Cu(111) (clean surface), ordered monolayer of the thiol C10H5F17S (R-SH → RS* + ½ H2, R = 1H,1H,2H,2H-perfluorodecyl), 3.04 molecules per nm², 1 per cell by rev-vdW-DF2 (remark: not checked against measurements; without the metal adatoms that real thiolates bind) → energy change per molecule on reaction of the gas with the uncoated surface (negative if energy is released) -1.81 eV, SAM formation energy per area vs the unfunctionalized surface and gas-phase precursor (favorable when negative) -5.5 eV/nm²